Simulation summary

With rev-vdW-DF2//r2SCAN+rVV10, we obtain for the reaction Mo(CO)6 → Mo(CO)6* (between the inhibitors) at a full inhibitor layer of isopropanol (bound by iPrOH → C3H7O* + ½ H2; 4.0 per nm²), less one molecule per cell, on bare W(110) surface (1.48 nm² supercell) (remark: not checked against measurements; the inhibitors move aside, over an unknown barrier; the top may be a constrained point on the way into the layer) an energy of the transition state with respect to the separated reactants of 0.62 eV and a ΔE‡ (from the adsorbed state) of 0.87 eV.
With r2SCAN meta-GGA, we obtain for substitutional Cl at the O site in amorphous InGaZnO4 (where the removed O had bonds to Ga (1.90 Å), Zn (2.13 Å) and In (2.18 and 2.25 Å)) (remark: a learned potential made the glass; not checked against measurements; one site in one model; the ion has left its site, so it's more like an interstitial near a neutral vacancy; includes a lasting rearrangement of the glass; in a larger cell the conduction band may take its electrons) a transition level ε(1+/1-) measured down from the CBM of -0.74 eV.